Simulation summary

SevenNet-0 (machine-learned potential) gives LiHTe [Pmc21] an energy of formation of -0.43 eV per atom.
HSE06 predicts that Pt2GeBi [Pbcm] (remark: doubtful: it includes the strain energy of another functional's geometry) has an energy of formation of -0.44 eV per atom.